First-principles data

Crystal; Symmetry; Case; Theory; Remark; CBM effective mass [mₑ]
K3TaO8; I-42m; +0.75% biaxial strain in the (001) plane; DFT-PBEsol; -; 1.46
CsTlTiF6; P3m1, no. 156; -; DFT-PBE; doubtful; 7.40
In3GaSe3S; -; sheet, -1.2% biaxial strain in its plane; DFT-PBE; -; 0.19
O3-NiO2; -; (0001) in-plane biaxial strain of +1.2%; PBE+D3(BJ); -; 1.04
ordered In0.5Al0.25Ga0.25N; Cm, no. 8; -; MS2; doubtful: the cell isn't fully relaxed; 0.11
CdZnIn4O8; F-43m; -; MS2; -; 0.18
LuYSc2O6; P4/mmm, no. 123; fixed LuYAl2O6 cell; DFT-PBE; -; 0.45
GeSi2C3; P6_3mc, no. 186; -2.4% biaxial strain in (11-20), no Poisson relaxation; GLLB-SC; -; 0.43
AgTaS3; R3c, no. 161; -; DFT-PBEsol; -; 0.41
PbCd2S2Se; P3m1, no. 156; -; DFT-PBEsol; doubtful; 0.25
SnSi2O6; C222, no. 21; -; DFT-r2SCAN; -; 0.62
YInAl2O6; R32, no. 155; -; DFT-PBE; -; 0.34
YAlSi2O7; C2, no. 5; -; DFT-PBEsol; -; 0.48
Ga2PAs; Pmn21; -; PBEsol+D3; -; 0.07
ZrO2; C2/m; -; PBEsol+U; -; 2.30
CdMnTe2; Cm; +0.75% shear strain between [100] and [010]; DFT-PBEsol; doubtful; 1.21